Calculated properties

At the LAK on r2SCAN geometries level, an O atom (bonded to 2 Ga and 2 Zn; 3.37 Å from the defect) at an O vacancy (charge +2; the missing O was bonded to 1 Ga and 3 Zn; nearest metals Ga at 2.2 Å, Zn at 2.7 Å, Zn at 2.8 Å, Zn at 2.8 Å and Zn at 3.1 Å) in amorphous oxide of Ga and Zn in the atomic ratio 1:1 (remark: such values missed their lab check; a learned potential made the glass; includes a lasting rearrangement of the glass) shows an oxygen-17 quadrupolar coupling C_Q of -1.73 MHz. According to B3LYP-D4/C-PCM, aqueous-phase scission of the hafnium–oxygen bond in Hf(OH)3-OHf(OH)3 (a molecular model for HfO2) by H3PO4 (1 explicit waters added, 1 mol/L etchant, incoming group attaches to the metal first) (remark: this method missed its lab check; the metal has fewer neighbors than in many solids, so may react far more easily than its film; the metal may hold too few waters; ωB97M-V's barriers on metals are below measured ones; forms with a further bridge, which can be much lower, were left out) has a free-energy increase ΔG at 25 °C between the two states identified by ωB97M-V as setting the barrier of 41.5 kJ/mol. At the DD-PBE0 on HSE06 geometries level, substitutional magnesium on the indium site adjacent to substitutional magnesium on the indium site in bixbyite In2O3 (charge -1, spin 1/2, on the In site with 6 O at a mean 2.18 Å and the In site with 6 O at a mean 2.19 Å, about C1 symmetry, nucleus: Mg with 6 O at 2.10 to 2.18 Å, part of the defect, 2.1 Å from the atom with the most spin) (remark: this charge is never the stable one) shows a spin-up minus spin-down electron count in the atom's Voronoi cell of -0.007 electrons. At the ωB97M-V/SMD//B3LYP-D4 with no outer waters level, the aqueous conversion of [As(PO4)(OH)2]²⁻ (trigonal pyramidal, singlet, ligand bound by 1 phosphoryl O) to [AsO(HPO4)(OH)]²⁻ (trigonal pyramidal, singlet, ligand bound by 1 phosphoryl O, protonated at phosphoryl O) (balanced by liquid water; ligand, in any protonation state: phosphate) (remark: not checked against measurements) shows a standard Gibbs free energy change at 25 °C of 10.8 kJ/mol. At the PBEsol ΔSCF on HSE06 geometries level, an added C atom (bonded to 1 H at 1.11 Å and 3 Si at 1.95 to 1.96 Å; 4.0 Å into the Si from the interface) at C on Si's site with added H (charge 0; spin moment 1 μB; 3.7 Å into the Si from the interface) in a stack of SiO2-on-silicon system with (001) substrate orientation (remark: atoms' shifts narrowly missed their lab check; one small model of the interface; the mean of any spin-split line) shows a C 1s BE (vs. Si VBM, calibrated to one measured peak) of 283.77 eV. At the ωB97X-D3(BJ) level, gaseous CoCp(vtms)⁻ (doublet, anion of: (cyclopentadienyl)(vinyltrimethylsilane)cobalt) shows a net Hirshfeld charge on the Co atom of 0.02 e, a Hirshfeld fragment charge of Cp of -0.47 e, a Hirshfeld charge on the vinyltrimethylsilane ligand of -0.56 e, a spin population (Hirshfeld) of the cobalt atom of 1.12, a Hirshfeld spin population of the cyclopentadienyl (Cp) group of 0.04 and a Hirshfeld spin population on the vinyltrimethylsilane ligand of -0.16. According to rev-vdW-DF2, CH3CH2I adsorbed on Ru(0001) precovered with 1.3 dmpd per nm² (1.59 nm² cell, dmpd: 2,4-dimethylpentadienyl) (remark: this method missed its lab check on clean surfaces; the clean surface's cell may differ in width) has a ΔE_ads relative to the clean surface (positive = weaker adsorption) of 0.14 eV. According to r2SCAN+rVV10, a surface N atom (bonded to 2 Ta, and to C of the adsorbate; 0.8 Å above the adsorbate-free surface's top heavy atom) beside reacted CF (split into C (on N and Ta) and F (on Ta)) on distorted, bare (100) slab of cubic TaN (at a coverage of 0.65/nm²) (remark: the thin slab distorts; the surface is metastable, as it has a lower form; other products may be lower) has an internuclear distance of the nitrogen-tantalum bond of 2.05 Å and a surface–adsorbate N–C bond length of 1.38 Å. According to HSE06 on r2SCAN geometries, a Zn atom (bonded to 4 O at 1.86 to 2.21 Å) in amorphous Ga-Zn oxide (Ga:Zn = 1:2) (defect-free, quenched sample 4) (remark: such values missed their lab check; a learned potential made the glass) has a C_Q(⁶⁷Zn) of 44.6 MHz. At the r2SCAN meta-GGA level, Ga at the [001] Σ13 (510) symmetric tilt grain boundary in bcc Mo (replacing the most tightly squeezed molybdenum atom, one solute atom for every 0.76 nm²) (remark: this method missed its lab check) shows an E_seg vs. substitutional solute in bulk Mo (E_seg < 0: segregation favored) of -0.35 eV. At the transition-state theory with Eckart tunneling on r2SCAN-D4//ωB97X-D3(BJ) level, gas-phase protolytic ligand exchange between In(CH3)3 and (CH3)2NNH2 forming In(CH3N(CH3)NH)(CH3)2 and CH4 (remark: the same calculation in ωB97M-V missed its lab check on rates) shows a log10 of the high-pressure-limit rate constant (cm³ molecule⁻¹ s⁻¹) at 100 °C of -21.1, a log10 of the high-pressure-limit rate constant (cm³ molecule⁻¹ s⁻¹) at 200 °C of -20.0, a log10 of the high-pressure-limit rate constant (cm³ molecule⁻¹ s⁻¹) at 300 °C of -19.3 and a log10 of the high-pressure-limit rate constant (cm³ molecule⁻¹ s⁻¹) at 400 °C of -18.7. According to RPBE on r2SCAN geometries, diffusion of interstitial iridium in Ta (P4_2/mnm) (remark: not checked against measurements; activation energies built on it missed their lab check) has a migration barrier Em (∥ [001]) of 0.85 eV and a 3D migration barrier of 1.18 eV. According to r2SCAN + T-matrix, silicon vacancies in zinc-blende Ge0.5Si0.5 (ordered model, q = +2) (remark: not checked against measurements; the change in the bonds probably reaches beyond the atoms calculated; the real, disordered material conducts heat much less well; a lower structure may have been missed; this charge state may not be the stable one; rough, as an atom is too loosely held to be harmonic; sensitive to a small gap between the defect's levels) has a frequency of the lowest phonon-scattering resonance, sharp or broad, determined from scattering phase shifts of 1.4 THz. At the r2SCAN meta-GGA level, a Zn atom (bonded to 4 O at 1.95 to 2.09 Å) in amorphous oxide of In and Zn in the atomic ratio 1:1 (defect-free quenched configuration #6) (remark: such values missed their lab check; a learned potential made the glass; the sign means little, as η is near 1) shows a C_Q(⁶⁷Zn) of 21.8 MHz and an electric field gradient asymmetry parameter of 0.93. According to r2SCAN on r2SCAN+rVV10 geometries, an N atom (in C6H18N3Sn; bonded to 2 C and Sn, and to Cu of the surface) of reacted Sn(NMe2)4 (split into C6H18N3Sn (on Cu) and C2H6N (on Cu)) on adsorbate-free Cu (100) facet (at a coverage of 0.99/nm²) (remark: other products may be lower) has a Bader effective charge of nitrogen in the ground state of -1.22 e, a final-state partial charge on N from Bader analysis, including the charge of the core hole of -1.18 e and a Bader electrons gained by the adsorbate upon core-hole creation (overestimates the charge transfer) of 0.65. According to HISS, V_O + 2 H near the a-ZrO2/a-SiO2 interface (in the amorphous ZrO2, 0.3 Å away from interface 1) (remark: one site in one model; the glass itself may hold the carrier; the same calculation in HSE06 missed its lab check) has a defect level (0/-2) above EV of a-ZrO2 of 5.16 eV. According to r2SCAN-D4/SMD//B3LYP-D4, the Ge-O bond-breaking reaction in wet etching of Ge silicate by aqueous HF (cluster model GeF3-OSi(OH)3) (associative pathway, 3 additional explicit waters, etchant concentration 1 mol/L) (remark: this method missed its lab check; in ωB97M-V/SMD it lies below a neighboring minimum, so is no barrier from that side) has a ΔG(separated reactants → H-transfer TS3) at 25 °C of -65.7 kJ/mol. At the PBEsol on r2SCAN geometries level, zinc diffusing by the vacancy mechanism in Os (P6_3/mmc) (substitutional on the Os site, paired with V_Os) (remark: not checked against measurements) shows a migration barrier within the (001) plane of 3.05 eV, an upper bound on the 3D migration barrier of 3.14 eV, an energy of the highest solute–vacancy exchange transition state above the lowest-energy solute–vacancy pair of 0.99 eV and a solute–vacancy binding energy (positive = attractive) of 0.44 eV. According to PBEsol on HSE06 geometries, substitutional tantalum on the gallium site in wurtzite GaN (P6_3mc) (charge +1, spin 1/2, about Cs symmetry, nucleus: Ga with 4 N at 1.92 to 1.96 Å, 3.27 Å from the atom with the most spin, mean of 2 alike) (remark: the isotropic part lacks core polarization) has a gallium-69 contact hyperfine constant of 193 MHz and a ⁶⁹Ga anisotropic hyperfine parameter b (A∥ = a + 2b) of 4.44 MHz. According to G0W0@ωB97X-D3(BJ)//ωB97X-D3(BJ), gaseous SnHBr3 (name: tribromohydridotin) (remark: not checked against measurements) has a binding energy of occupied level 2, counted from the highest, with levels of like energy grouped of 11.2 eV, a binding energy of occupied level 3, counted from the highest, with levels of like energy grouped of 11.5 eV, a binding energy of occupied level 4, counted from the highest, with levels of like energy grouped of 13.0 eV, a binding energy of occupied level 5, counted from the highest, with levels of like energy grouped of 13.4 eV, a binding energy of occupied level 6, counted from the highest, with levels of like energy grouped of 17.3 eV and a binding energy of occupied level 7, counted from the highest, with levels of like energy grouped of 24.3 eV. At the r2SCAN meta-GGA level, substitutional chlorine on the carbon site adjacent to substitutional scandium on the silicon site in 4H-SiC (global-minimum configuration found for each charge state) (remark: not checked against measurements) shows a (2+/+) charge transition level above the VBM of 1.70 eV, a pressure coefficient of the (+2/+1) transition level relative to the valence band maximum of 7 meV/GPa and a pressure coefficient of the energy separation from the (+2/+1) level up to the CBM of -5 meV/GPa. According to ωB97X-D3(BJ), the first-order saddle point on the gas-phase protolysis pathway from SiHF2CH3 + HF to SiHF3 + CH4 (singlet pathway) has a d(H–C) of the forming bond of 1.32 Å and a forming-bond H-C Mayer BO of 0.44. According to HSE06 ΔSCF on r2SCAN+rVV10 geometries, a C atom (in C3H7O; bonded to H, O and 2 C) of the adsorbed product of the step Ti(OiPr)4 → Ti(OiPr)3* + OiPr* on clean wz-ZnO(10-10) surface (at a coverage of 0.75/nm²) (remark: its lab check passed, but had no case like this; the product may have lower forms) has a C 1s core-level binding energy (CLBE, from the surface's pre-adsorption vacuum level, aligned to one measured peak) of 290.92 eV. At the r2SCAN+rVV10 on rev-vdW-DF2 geometries level, an ordered monolayer of the amine C4H11N (R-NH2 → RNH2*, R = butyl) on clean ZrN(100) surface (2-molecule cell, 3.82 molecules/nm²) (remark: not checked against measurements) shows a ΔE_rxn per molecule (vs uncoated surface + gas, negative if favourable) of -1.31 eV and a φ (uncoated substrate) of 2.29 eV.